{"compound": "amorphous In-Ga-Zn oxide (In:Ga:Zn = 1:1:2)", "system": "Zn atom (bonded to 4 O; 3.89 Å from the defect) at interstitial H (charge -1; as a hydroxyl; nearest metals Zn at 2.4 Å, In at 2.6 Å, In at 2.7 Å, Ga at 2.9 Å and Zn at 2.9 Å)", "method": "LAK on r2SCAN geometries", "remark": "such values missed their lab check; a learned potential made the glass; it may ionize in a larger cell; metals trap two of the electrons, and in HSE06 such forms are almost never as stable as charge +1; includes a lasting rearrangement of the glass", "⁶⁷Zn quadrupole coupling constant (C_Q) [MHz]": -28.7}
{"compound": "elementary step SiH4* → SiH3* + H* on the Si-terminated (110) surface of Mo3Si at a preadsorbed Si coverage of 17.7 nm⁻²", "system": "in-plane cell area 1.35 nm²", "method": "harmonic transition-state theory on rev-vdW-DF2", "remark": "this method missed its lab check on clean surfaces' barriers; the surface itself rearranges; the layer rearranges into a lower form than its reference; the saddle has no imaginary mode on a rigid slab; the search may have missed a lower arrangement of the layer", "log10 of the reverse rate constant in s⁻¹ at 300 °C, per site at unit coverages": 1.3}
{"compound": "amorphous Ga-Zn oxide (Ga:Zn = 1:5)", "system": "Zn atom (bonded to 4 O; 3.87 Å from the defect) at an O vacancy (charge 0; the missing O was bonded to 4 Zn; nearest metals Zn at 1.5 Å, Zn at 1.7 Å, Zn at 2.4 Å, Zn at 2.9 Å and Zn at 3.0 Å)", "method": "HSE06 on r2SCAN geometries", "remark": "such values missed their lab check; a learned potential made the glass; includes a lasting rearrangement of the glass", "⁶⁷Zn quadrupole coupling constant (C_Q) [MHz]": -27.8}
{"compound": "clean W(110)", "system": "Si atom (bonded to 4 W of the surface) of reacted SiH2 (split into Si (on W) and 2 × H (on W)), areal coverage of 0.88 per square nanometer", "method": "PBEsol ΔSCF on r2SCAN+rVV10 geometries", "remark": "not checked against measurements; other products may be lower", "XPS chemical shift of Si 2p3/2 vs. Si bonded to 2 H in SiH2(g) (adsorbate-free surface work function added) [eV]": -5.06}
{"compound": "a-InGaZnO (In:Ga:Zn = 2:1:3)", "system": "O atom (bonded to 2 In and 2 Zn; 3.88 Å from the defect) at interstitial H (charge -1; as a hydroxyl; nearest metals Ga at 2.3 Å, In at 2.7 Å, Zn at 2.7 Å, In at 2.9 Å and In at 3.0 Å)", "method": "DFT-r2SCAN", "remark": "such values missed their lab check; a learned potential made the glass; the structure isn't a minimum in HSE06; it may ionize in a larger cell; metals trap two of the electrons, and in HSE06 such forms are almost never as stable as charge +1; the sign means little, as η is near 1", "¹⁷O quadrupole coupling constant (C_Q) [MHz]": -2.03, "electric-field-gradient (EFG) asymmetry η": 0.95}
{"compound": "non-crystalline In-Ga oxide of metal composition In:Ga = 1:5", "system": "O atom (neighbours Ga at 1.78 Å (which has 4 O), Ga at 1.86 Å (5 O); 2.41 Å from the defect) at an O vacancy (charge +2; the missing O was bonded to 3 Ga; nearest metals Ga at 1.9 Å, Ga at 2.2 Å, Ga at 2.8 Å, Ga at 3.0 Å and Ga at 3.3 Å)", "method": "HSE06 on r2SCAN geometries", "remark": "such values missed their lab check; a learned potential made the glass; includes a lasting rearrangement of the glass", "¹⁷O quadrupole coupling constant (C_Q) [MHz]": 4.49, "electric-field-gradient (EFG) asymmetry η": 0.63}
{"compound": "gaseous FeCpEt(CO)2", "system": "name: dicarbonyl(cyclopentadienyl)(ethyl)iron", "method": "binary-encounter-Bethe (BEB) theory on G0W0 levels//ωB97X-D3(BJ)", "remark": "not checked against measurements", "8 eV total electron ionisation (EI) cross-section [Å²]": 0.0131, "10 eV total electron ionisation (EI) cross-section [Å²]": 0.618, "12 eV total electron ionisation (EI) cross-section [Å²]": 1.61, "15 eV total electron ionisation (EI) cross-section [Å²]": 3.84, "20 eV total electron ionisation (EI) cross-section [Å²]": 9.23, "30 eV total electron ionisation (EI) cross-section [Å²]": 17.8}
{"compound": "Mo substituting for Si at the coincidence interface of C54 TiSi2(001) with Si-terminated 3C-SiC(111)", "system": "one solute atom per 0.59 nm², matched at 3:7 surface cells, rotated by 10.7°, SiC strained by 1.6% and 1%, with a the shortest axis and c the longest", "method": "DFT-r2SCAN", "remark": "this method missed its lab check; an idealized interface, with no sites tried inside the SiC", "change in Griffith work of interfacial separation per solute atom (Rice-Wang, negative if embrittling), solute on the TiSi2 fracture surface [eV]": 0.71, "shift in the work of separation per unit interface area due to segregation, for cleavage leaving the solute on TiSi2 [J/m2]": 0.19}
{"compound": "Rh at the Σ11 (332)[1-10] STGB in bcc Mo", "system": "solute on the Mo site 3.8 Å away from the interface plane, boundary area of 0.93 nm² per solute atom", "method": "DFT-r2SCAN", "remark": "this method missed its lab check", "segregation energy relative to a substitutional site in bulk Mo (negative = favorable segregation) [eV]": -0.35}
{"compound": "the reaction CH3CH(CH3)OH* → CH3C(CH3)OH* + H* on Ru(0001) precovered with 11.8 F per nm²", "system": "1.02 nm² cell", "method": "optB88-vdW//rev-vdW-DF2", "remark": "the same calculation in rev-vdW-DF2 missed its lab check on clean surfaces' barriers; the barrier may be too high, as the path starts above the reactants' lowest state; the barrier may be too low, as DFT didn't follow the whole path; any barrier to entering the layer is left out", "E_TS − E(gas-phase reactant) [eV]": -0.28}
{"compound": "Ga2O3 in the amorphous state", "system": "O atom (neighbours Ga at 1.76 Å (which has 4 O), Ga at 1.83 Å (5 O)), non-defective cell, melt-quench realization 5, spectrum broadened by 1 eV, photon energies calibrated using the experimental ZnO peak", "method": "r2SCAN with half a core hole", "remark": "such values missed their lab check; a learned potential made the glass", "5th peak energy in O K-XANES (of 5 peaks) [eV]": 547.1}
{"compound": "the aqueous cleavage of the Al-N bond of AlF2(H2O)-NHAl(OH)2(H2O) (a cluster model of AlN) by F⁻", "system": "3 further explicit waters, etchant at 1 mol/L, a path on which the metal first binds the new group", "method": "PBE0-D3(BJ)/SMD//B3LYP-D4", "remark": "this method missed its lab check; the change with temperature is unreliable; the metal has fewer neighbors than in many solids, so may react far more easily than its film; the metal may hold too few waters; ωB97M-V's barriers on metals are below measured ones; forms with a further bridge, which can be much lower, were left out", "lg(k/s⁻¹) per bond from Eyring theory at 80 °C and c(etchant) = 1 mol/L": 6.9}
{"compound": "β-Si3N4(0001) with respective NH2 and NH surface densities of 6.0 and 6.0 nm⁻²", "system": "reaction N-SiI3* + NH3 → N-SiI2(NH2)* + HI (co-reactant's ligand exchange; following N-H* + SiI4 → N-SiI3* + HI; the grafted Si is bonded to one NH of the surface), in-plane supercell area of 1.50 nm²", "method": "transition-state theory on r2SCAN+rVV10", "remark": "this method missed its lab check on barriers", "log_10 r for barrier crossing from the gas phase (r in s⁻¹ per unoccupied site, p = 1 Torr, T = 100 °C)": -0.9, "log_10 r for barrier crossing from the gas phase (r in s⁻¹ per unoccupied site, p = 1 Torr, T = 200 °C)": -0.4, "log_10 r for barrier crossing from the gas phase (r in s⁻¹ per unoccupied site, p = 1 Torr, T = 300 °C)": -0.1, "log_10 r for barrier crossing from the gas phase (r in s⁻¹ per unoccupied site, p = 1 Torr, T = 400 °C)": 0.1, "log_10 k(100 °C) for barrier crossing by the adsorbed reactant (k in s⁻¹)": 5.3, "log_10 k(200 °C) for barrier crossing by the adsorbed reactant (k in s⁻¹)": 6.9}
{"compound": "monolayer NbOCl2 in the NbOI2 structure", "system": "-2% in-plane biaxial strain, relaxed starting from a polar phase", "method": "DFT-PBEsol", "remark": "the same calculation in r2SCAN+rVV10 missed its lab check; it has no polar well", "polar displacement of the metal sublattice along the M–O chain axis [Å]": 0.001}
{"compound": "O3 adsorbed on Cu(100) with 0.5 ML Cl in fourfold hollow sites, c(2×2)", "system": "coverage 0.99 per nm², reacted: split into O2 (unbound) and O (on Cu), 1 O-O bond opened", "method": "r2SCAN+rVV10", "remark": "not checked against measurements; other products may be lower", "reactive adsorption energy from the gas (negative if exothermic) [eV]": -1.50}
{"compound": "second transition state in the aqueous cleavage of the Si-Si bond of Si(SiH3)3-SiH3 (a cluster model of silicon) by water (helped by H3PO4)", "system": "3 further explicit waters, etchant at 1 mol/L, associative path; at this point: Si-Si breaks", "method": "B3LYP-D4/C-PCM", "Si(central)–Si(leaving) bond length [Å]": 2.738, "absolute value of the imaginary frequency [cm⁻¹]": 86}
{"compound": "diamond cubic Si", "space_group": "Fd-3m", "system": "Au on Si's site next to interstitial vanadium (V, which isn't a vacancy), in its lowest form at each charge", "method": "DFT-HSE06", "remark": "the spin is unsure", "minimum eigenvalue of the elastic dipole tensor P(q = +1), electron chemical potential at the VBM (positive for a defect that expands the host) [eV]": 3.7, "median eigenvalue of P_ij for q = +1 and E_F = E_v (positive = lattice expansion) [eV]": 3.7, "P_1 in the +1 charge state for E_F = E_v (elastic dipole principal values ordered P_1 ≥ P_2 ≥ P_3, positive for dilatation of the crystal) [eV]": 12.1}
{"compound": "α-quartz SiO2", "space_group": "P3_221", "system": "sulfur-nitrogen pair (S(O)–N(O)), charge 0, spin 1/2, about C1 symmetry, nucleus: S with 2 Si at 2.09 Å, part of the defect, 2.78 Å from the atom with the most spin", "method": "DD-PBE0 on HSE06 geometries", "remark": "the isotropic part lacks core polarization", "isotropic ³³S hyperfine constant [MHz]": 32.6, "³³S axial hyperfine coupling constant b (where A∥ = a + 2b) [MHz]": 13.2}
{"compound": "wurtzite-type GaN with calcium substituted on 4.17% and tin on 4.17% of the cation sites", "system": "stress-free, Ga44Ca2Sn2N48 SQS supercell, one configuration, monodomain", "method": "DFT-HSE06", "remark": "the same calculation in r2SCAN+rVV10 missed its lab check", "piezoelectric coefficient d33 [pm/V]": 3.3, "piezoelectric coefficient d31 [pm/V]": -1.6, "piezoelectric coefficient d15 [pm/V]": -3.4, "d33,f piezo coefficient of a clamped thin film (c-axis direction) [pm/V]": 2.38}
{"compound": "SiHCl3 adsorbed on Si-terminated PtSi(011) (axes b < a < c) precovered with 3.8 PF3 per nm²", "system": "in-plane cell area 1.58 nm²", "method": "rev-vdW-DF2", "remark": "the layer has a lower arrangement that the search missed", "largest Cl-Si bond length inside the adsorbate [Å]": 2.06, "r(Si–H) within the adsorbate [Å]": 1.47}
{"compound": "clean Ag(111)", "system": "ordered monolayer of the sulfonic acid C6H6O3S (R-SO3H → RSO3* + ½ H2, R = phenyl), 4.63 × 10¹⁴ molecules/cm², 2 per cell", "method": "rev-vdW-DF2", "remark": "this kind of calculation missed its lab check; such changes were mostly too negative", "overlayer-induced change in work function ΔW [eV]": -1.12}
{"compound": "rutile SnO2", "space_group": "P4_2/mnm", "system": "cobalt-on-tin substitution (Co(Sn)), charge -1, spin 2, about D2h symmetry, nucleus: Co with 6 O at 2.01 to 2.04 Å, part of the defect and with the most spin", "method": "r2SCAN on HSE06 geometries", "Voronoi spin population of the atom [electrons]": 3.113}
{"compound": "aqueous-phase Ga–N bond scission by HF + H3O⁺ in the GaN model cluster GaF2(H2O)-NHGa(OH)2(H2O)", "system": "extra explicit H2O: 3, etchant: 1 mol/L, preassociated, pathway: metal binds incoming ligand first", "method": "PBE0-D3(BJ)/SMD//B3LYP-D4", "remark": "this method missed its lab check; includes the metal's uptake of water; the metal may hold too few waters; forms with a further bridge, which can be much lower, were left out", "Gibbs free energy of the reactant complex relative to the separated reactants at 25 °C [kJ/mol]": -32.8, "ΔG‡(TS1) vs. separated reactants (Ga–F formation + H transfer, 25 °C) [kJ/mol]": -21.4, "relative free energy of the pre-cleavage intermediate carrying a new non-aqua ligand on the metal (25 °C, sum of isolated reactants set to zero) [kJ/mol]": -40.5, "Gibbs free energy of TS2 (Ga–N bond cleavage with H transfer) relative to the separated reactants at 25 °C [kJ/mol]": 26.3, "G(product complex) − G(separated reactants) at 25 °C [kJ/mol]": -65.8}
{"compound": "hydroxyl-covered monoclinic HfO2(001) with a bridging OH density of 7.6 × 10¹⁴ cm⁻²", "system": "C atom (bonded to O and 2 C) of intact adsorbed hexafluoroacetylacetone (enol), areal coverage of 0.95 per square nanometer", "method": "r2SCAN ΔSCF on r2SCAN+rVV10 geometries", "remark": "its lab check passed, but had no case like this; at best metastable, as a reacted form is lower", "binding energy E_b of the carbon 1s level with respect to the vacuum level of the surface without adsorbates (calibrated to one measured line) [eV]": 291.80}
{"compound": "the reaction Ir(EtCp)(cod)* → Ir(cyclo[CCH2CH2CHCHCH2CH2CH])(EtCp)* + H* on Ir(211) precovered with 7.7 CO per nm²", "system": "1.82 nm² cell, cod: 1,5-cyclooctadiene", "method": "RPBE//rev-vdW-DF2", "remark": "the barrier may be too high, as the path starts above the reactants' lowest state; any barrier to entering the layer is left out", "E_TS − E(gas-phase reactant) [eV]": 3.69}
{"compound": "one C atom on free-standing graphene with a divacancy rebuilt as three pentagons and three heptagons", "system": "at the saddle point for passage through the sheet", "method": "RPBE-D3(0) on r2SCAN+rVV10 geometries", "remark": "bonds of the sheet break open; changing places with one of the sheet's atoms may be far easier", "total magnetic moment [Bohr magnetons]": 1}
{"compound": "AlAs (F-43m) with Si on 6.25% of the Al sites (1.4×10²¹ cm⁻³)", "system": "periodic array of neutral dopants, at the undoped r2SCAN lattice, no spin-orbit coupling", "method": "TASK on r2SCAN geometries", "remark": "the same calculation in HSE06 missed its lab check", "m*_opt (electrons) [m0]": 0.482, "intraband plasma frequency [eV]": 1.98}
{"compound": "formation of SiHCl2* and Cl* from SiHCl3* on the Co/Si-terminated CoSi(100) slab at an initial coverage of 13.7 Si* per nm²", "system": "in-plane cell area 1.17 nm²", "method": "RPBE//rev-vdW-DF2", "remark": "not checked against measurements", "reaction energy relative to isolated adsorbed species, without coadsorbate interactions [eV]": -1.31}
{"compound": "the product complex of the gas-phase protolysis ScCp2Cl + HCl → ScCpCl2 + CpH", "system": "singlet", "method": "PBE0-D3(BJ)//ωB97X-D3(BJ)", "remark": "not checked against measurements", "H − H(separated reactants) at 298 K [kJ/mol]": -67.5}
{"compound": "the gas-phase oxidative addition CuCp + CH4 → CuH(CH3)Cp", "method": "ωB97X-D3(BJ)", "remark": "a species has a lower, rearranged form; a species is a high-lying triplet, not what would really form", "separation in the product of the carbon and hydrogen atoms whose bond was cleaved [Å]": 2.82, "Mayer's bond order for the ruptured carbon-hydrogen bond in the reaction product": 0.02, "Cu-C distance in the product (new bond) [Å]": 1.99, "MBO(Cu–C) for the new bond in the product": 0.82, "Cu-H distance in the product (new bond) [Å]": 1.57, "MBO(Cu–H) for the new bond in the product": 0.79}
{"compound": "gaseous Mo(EtCp)2", "system": "name: bis(ethylcyclopentadienyl)molybdenum", "method": "ωB97M-V//ωB97X-D3(BJ)", "adiabatic electron affinity (EA_a) [eV]": 0.47}
{"compound": "α-Al2O3", "space_group": "R-3c", "system": "nitrogen-magnesium pair (N(O)–Mg(Al)), charge +1, C1 symmetry, local vibrational mode: the only one, mainly a stretch of O-N", "method": "RPBE at r2SCAN's lattice", "remark": "its lab check passed, but had no case like this; may lie within the host's longitudinal optical band", "ν_harm [cm⁻¹]": 866}